Simulation summary

When the C adatom on the (111) surface of Ir (#225) (stepped (332) slab, no reconstruction, step type: B (close-packed, triangular microfacet), terrace width: 12.5 Å, coverage: 1 C per 8.1 Å of step, site: step, bonded neighbors: 2 edge Ir) is calculated with DFT-PBEsol (remark: not checked against measurements; on a coarse k-mesh; may be a saddle), the energy above the most favorable binding site at the step is 0.25 eV.